Calculated properties

crystal	space group	case	functional	remark	result
ZrNi2Si2	I4/mmm	r2SCAN structure	r2SCAN + Boltzmann transport with a constant mean free path	this method missed its lab check	Hall carrier density at 295 K from the absolute value of the average Hall coefficient 8.63 ×10²² cm⁻³; μ<sub>H</sub>/λ at 295 K (mean free path λ in nm) 0.747 cm2/V·s
gas-phase reaction MoO2Br2 + Si(OCH3)(OSiH3)3 → MoO(OSi(OSiH3)3)(CH3O)Br2	-	second reactant: a molecular model of a methoxy group; surface modeled: silica	ωB97X-D3(BJ)	-	298 K reaction entropy at 1 bar -223.5 J/(mol K); ZPE correction to ΔH<sub>rxn</sub> 6.8 kJ/mol
melt-quenched amorphous InGaZnO<sub>4</sub> (quench rate 3 K/ps)	-	In atom (bonded to 6 O at 2.10 to 2.51 Å), defect-free, melt-quenched sample 3	r2SCAN	such values missed their lab check, which had only other elements; a learned potential made the glass	quadrupole coupling constant C_Q of ¹¹⁵In -258 MHz; EFG asymmetry parameter η 0.55
clean MgO(100) slab	-	reaction MgCl2(PMe3)* + PMe3(g) → MgCl2(PMe3)2* at a top Mg atom (originally bonded to 5 O), lateral cell area of 1.41 nm²	ωB97M-V//r2SCAN+rVV10	not checked against measurements; a state may be metastable	reaction energy ΔE for taking up the ligand -0.66 eV
transition state of the gas-phase reaction Hf(CH3O)3Cp + SiH3OH → Hf(OSiH3)(CH3O)3 + CpH	-	singlet path; second reactant: a molecular model of a lone silanol, in its smallest model; surface modeled: silica	ωB97X-D3(BJ)	-	incipient H–C bond distance 1.36 Å; Mayer bond order (MBO) of the H–C bond being formed 0.51
substitutional Ru at a lattice site 4.5 Å below the stepped Rh(211) surface	-	-	rev-vdW-DF2	this method missed its lab check on pure metals	substitutional formation energy E<sub>form</sub> (Ru supplied by solid ruthenium, Rh removed to solid rhodium) 0.04 eV
ZnO (space group P63mc) doped with 1.2×10²¹ cm⁻³ La (2.78% of the Zn sublattice)	-	periodic neutral impurities, r2SCAN lattice of the undoped host, spin-orbit coupling neglected	LAK on r2SCAN geometries	not checked against measurements	electron Fermi energy referenced to the conduction band edge 1.144 eV
4H-SiC	P63mc	Ni on Si's site, in its lowest form at each charge	HSE06	not checked against measurements	(0/-) defect level above the top of the valence band 0.91 eV; pressure coefficient of the (0/-1) transition level relative to the valence band maximum 8 meV/GPa; shift per unit pressure of the (0/-1) trap depth measured from the conduction band edge, E<sub>C</sub> − E<sub>T</sub> -5 meV/GPa